Calculated properties

1. diamond(111), with one H on each top C atom, after replacing 18.3 H per nm² by F, removal of one surface atom as CF(g), 0.88 nm² cell: HSE06//r²SCAN+rVV10 (remark: not checked against measurements; an upper bound) energy required for removal at the least strongly held site found, any ligands being taken from the surface 9.30 eV
2. Zr[N(CH3)2]4 adsorbed on the clean (111) surface of Pt, undissociated, 0.94 molecules/nm²: rev-vdW-DF2 (remark: the same calculation in r2SCAN+rVV10 missed its lab check) E_ads (negative for stable adsorption) -3.60 eV
3. 3C-SiC (space group F-43m), W on Si's site, 3C polytype, charge +1, spin 1/2, about D2d symmetry, nucleus: C with 3 Si at 1.89 to 1.91 Å and 1 W at 1.99 Å, 1.99 Å from the atom with the most spin, mean of 4 alike: HSE06 carbon-13 contact hyperfine coupling -14.9 MHz, b(¹³C) (where A∥ = a + 2b) 1.56 MHz, net spin within the atom's Voronoi cell 0.023 electrons, PAW-sphere s spin population of the atom -0.002 electrons, net p-electron spin within the atom's projector augmented-wave sphere -0.008 electrons
4. amorphous multicomponent oxide with In, Ga and Zn cations in a mole ratio of 10:1:1, O atom (neighbours In at 2.14 Å (which has 5 O), In at 2.15 Å (5 O), In at 2.26 Å (6 O), In at 2.40 Å (5 O); 2.37 Å from the defect) at an O vacancy (charge +2; the missing O was bonded to 4 In; nearest metals In at 2.1 Å, In at 2.2 Å, In at 2.5 Å, In at 2.6 Å and Zn at 3.4 Å): HSE06 ΔSCF on r²SCAN geometries (remark: not checked against measurements; a learned potential made the glass; without the cell's charged background, about 0.2 eV higher per unit of positive charge) O 1s chemical shift in binding energy, referenced to the average of all O sites in the defect-free film 0.22 eV
5. Ga2O3 in non-crystalline form, reaction Ga-O + H2 → Ga-H + H-O of one molecule with one Ga-O bond, scission of a representative 1.87 Å bond, with 4 O around the attacked gallium and 3 Ga around the leaving oxygen, whose other bonds lie 111° and 121° from it: r²SCAN on r²SCAN+rVV10 geometries (remark: barely checked against measurements; a learned potential made the glass; other bonds change too; probably about 0.2 eV too low, to judge by coupled cluster on molecules; the search is unsure in glasses with a metal; reducing the cations instead may be far more favourable) ΔE‡ (relative to the separated gas molecule and glass) 2.37 eV, E_a (from the molecule's lowest state next to the bond) 1.24 eV
6. aqueous cleavage of the Si-O bond of SiF-O at a corner of the prism Si6O9, on the edge between its two triangles, whose other corners bear H (a cluster model of SiO2) by F⁻, extra explicit waters: 3, etchant: 1 M, mechanism: associative: ωB97M-V/SMD//B3LYP-D4 (remark: this method missed its lab check) largest free energy barrier at 25 °C measured from the reactants or any preceding minimum 50.1 kJ mol⁻¹, log10 of the pseudo-first-order Eyring rate constant per bond in s⁻¹ at 25 °C and 1 mol/L etchant 4.0, log k_2 (Eyring, per bond, k_2 in M⁻¹ s⁻¹, 25 °C, infinite dilution) 4.3
7. α-quartz SiO2 (space group P3221), C on O's site next to P on Si's site, net spin 1 μB at charge 0 and 0 μB at charge -1: r2SCAN (remark: from an extrapolated curve; such barriers missed their lab check, and real ones can be far lower) classical hole-capture energy barrier from the crossing of the configuration-coordinate curves, initial charge -1 2.05 eV
8. pristine ruthenium (0001) substrate, C atom (bonded to N and 3 C; one of 2 alike) of intact adsorbed SiH2(NHtBu)2, 0.63 nm⁻² coverage: r²SCAN ΔSCF on r²SCAN+rVV10 geometries (remark: its lab check passed, but had no case like this; at best metastable, as a reacted form is lower) BE(C 1s) relative to the Fermi edge with single-line experimental calibration 285.83 eV
9. the first transition state in the aqueous cleavage of the Ta-O bond of TaO(OH)2-OTaO(OH)2 (a cluster model of Ta2O5) by H3PO4, 2 further explicit waters, etchant at 1 mol/L, a path on which the metal first binds the new group; at this point: Ta-O forms: ωB97M-V/SMD//B3LYP-D4 Wiberg bond index of the Ta–O bond to the leaving group 0.93, partial charge on the central Ta from IAO population analysis 2.02 e, partial charge on the leaving oxygen from intrinsic atomic orbital analysis -0.81 e, Wiberg bond index of the forming Ta–O bond 0.05
10. β-ZrF4(100) with one added ZrF4 unit, ligand transfer F* + B(CH3)3 → CH3* + BF(CH3)2, which hands CH3 to the added Zr atom (originally bonded to 6 F), 1.54 nm² cell: ωB97M-V//r²SCAN+rVV10 (remark: not checked against measurements) adsorption energy of the unreacted molecule (negative = exothermic) -0.31 eV, reaction energy ΔE = E(separated products) − E(separated reactants) 0.86 eV, energy change from the separated reactants to the products as adsorbed, desorption not included 0.16 eV, energy change on desorption of the gaseous product 0.69 eV
11. wurtzite AlN (space group P63mc), Ag on Al's site, charge 0, spin 1, about C1 symmetry, nucleus: Ag with 4 N at 2.12 to 2.17 Å, part of the defect, 2.17 Å from the atom with the most spin: PBEsol on HSE06 geometries net spin within the atom's Voronoi cell 0.468 electrons
12. ordered ZnSe0.25S0.75 (space group No. 215), ruthenium interstitial (Ru_i), alloy with ordered site occupancies, growth conditions best suited to forming the defect, μ_Ru − μ_Ru(elemental) = 0 eV: r²SCAN with HSE06 band edges (remark: a lower state may be missing; not checked against measurements) defect formation energy of the +2 charge state for E_F at the valence band edge 0.71 eV, defect formation energy of the +1 charge state for E_F at the valence band edge 1.98 eV, defect formation energy of the 0 charge state for E_F at the valence band edge 3.97 eV, defect formation energy of the -1 charge state for E_F at the valence band edge 6.80 eV, formation energy with the Fermi level at midgap 3.50 eV
13. vacuum-separated Hf0.5Zr0.5O2 (101) slab containing 3 cation planes and constructed from the tetragonal structure (space group P42/nmc), Miller indices referred to a 3.6 × 3.6 × 5.2 Å cell, alternating Hf and Zr planes, 4 O each replaced by 2 F per surface per 45 Å² cell: LDA on r²SCAN+rVV10 geometries (remark: not checked against measurements; the bare film is only metastable; it may have no barrier to the lower form; only metastable) E(products) − E(reactants) per O replaced by 2 F when the clean slab reacts with HF and liberates H2O -1.612 eV
14. isolated slab with 4 metal-atom layers built from bulk ferroelectric Pca21 HfO2 in the (100) orientation, polar axis along c, 2 H2O adsorbed on each surface per 25 Å² cell: r²SCAN on r²SCAN+rVV10 geometries (remark: the same calculation in r2SCAN+rVV10 missed its lab check) specific surface energy (mean of both faces, relative to the crystal and free H2O at 0 K) -0.1 J m-2
15. baddeleyite (ZrO2), calcium–chlorine defect pair (Ca_Zr–Cl_O), -1 charge state, on the oxygen site with 3 zirconium neighbors between 2.05 and 2.16 Å: r2SCAN Bader partial charge q on one zirconium atom lying 4.0 Å from the defect center 2.64 e, Bader partial charge q on one zirconium atom lying 4.2 Å from the defect center 2.64 e
16. alpha-Al2O3 (space group No. 167), gallium–germanium defect pair (Ga_Al–Ge_Al), charge 0, spin 1/2, about C3 symmetry, nucleus: Al with 6 O at 1.84 to 1.98 Å, 3.59 Å from the atom with the most spin, mean of 3 alike: DD-PBE0 on HSE06 geometries (remark: this charge is never the stable one; the isotropic part lacks core polarization) a_iso(²⁷Al) 6.10 MHz, ²⁷Al anisotropic hyperfine constant b (A∥ = a + 2b) 0.61 MHz